Computed values

r²SCAN+rVV10//rev-vdW-DF2 run on the reaction RhCl(CO)2* → RhCl(CO)* + CO* on Rh(211) precovered with 7.5 NH per nm², 1.07 nm² cell (remark: the same calculation in rev-vdW-DF2 missed its lab check on clean surfaces' barriers; the layer rearranges into a higher form than its reference, and a lower one may exist; an adsorbed state may be short-lived; the slab's lower magnetic state isn't used) finished: E_TS − E_IS, with the adsorbed reactant as initial state = 0.11 eV